Simulation summary

Within DFT-r2SCAN, Er₂OsPd (Fm3̄m, no. 225) (remark: 4f moments left out) is found to have a magnetic moment of 0.0 μB per atom.
Al₂TiN₄H₂ (R3̄m, no. 166) was studied in DFT-r2SCAN, where its magnetic moment equals 0.0 μB per atom.